Simulation summary

| Crystal | Symmetry | Theory | Volume [Å³/atom] |
|---|---|---|---|
| SrIn2Al2 | Imm2 | PBE | 26.0 |